{"formula": "Li2ZrCl6 (lithium hexachlorozirconate)", "sg": "R-3", "xc": "HSE06+BSE", "E_B of the lowest-lying direct exciton [eV]": 1.696, "energy of the first bright exciton [eV]": 3.581, "n_BSE(589 nm)": 2.009}
{"formula": "MgPo (magnesium polonide)", "sg": "F-43m", "xc": "PET-MAD-S 1.6 (machine-learned potential)", "average volume per atom [Å^3/atom]": 36.6}
{"formula": "CoNi3Ag2 intermetallic", "sg": "P2/m", "case": "lattice fixed to that of CoNi3Cu2", "xc": "hybrid DFT (HSE06)", "calculated energy band gap [eV]": 0.00}
{"formula": "HfCoZn intermetallic", "sg": "Cmcm", "xc": "DFT (r2SCAN)", "calculated energy band gap [eV]": 0.00}
{"formula": "MgHfSiO5", "sg": "Cc", "xc": "DFT (r2SCAN)", "average volume per atom [Å^3/atom]": 12.2}
{"formula": "InGaO3", "sg": "R3c", "case": "+0.75% biaxial strain in the (0001) plane", "xc": "PET-MAD-S 1.6 (machine-learned potential)", "κ_l,avg (300 K) [W/m·K]": 10.33, "κ_L perpendicular to c at 300 K [W/m·K]": 10.12, "κ_L along the c axis at 300 K [W/m·K]": 10.77, "directionally averaged lattice thermal conductivity at 300 K without isotope scattering [W/m·K]": 10.36}
{"formula": "ordered Cs0.5RbK0.5S", "sg": "P-4m2", "case": "+3.6% strain applied along the [100] axis", "xc": "DFT (r2SCAN)", "average volume per atom [Å^3/atom]": 39.9}
{"formula": "Na2CdSnSe2S2", "sg": "C2", "xc": "DFT (r2SCAN)", "effective mass of electrons [m_0]": 0.29}